Computed values

An O atom (neighbours Zn at 1.92 Å (which has 4 O), Zn at 1.95 Å (4 O), In at 2.16 Å (5 O), In at 2.60 Å (5 O)) in amorphous InGaZnO4 (cooled at 270 K/ps) (defect-free, quenched sample 4, rearranged to a lower form, 1 eV broadening, energy scale calibrated to ZnO's measured peak) was studied in LAK with a full core hole on r2SCAN geometries (remark: such values missed their lab check; a learned potential made the glass), where its O K-edge onset energy (σ = 0.25 Mb) equals 531.32 eV, its O K-edge absorption centroid position in the 528–548 eV window equals 538.44 eV, its oxygen K-edge absorption peak energy (1st of 3 peaks) equals 533.3 eV, its O K-edge XAS peak position (peak 2 of 3) equals 537.2 eV and its photon energy at the 3rd of 3 O K-edge absorption maxima equals 545.5 eV.